r2SCAN+rVV10 predicts that Mg1 Se1 (P63/mmc) has a ΔEf of -1.41 eV atom⁻¹. In experiments on Mg1 Se1 (rocksalt, Fm-3m), the formation enthalpy is -272.3 kJ/mol (298 K).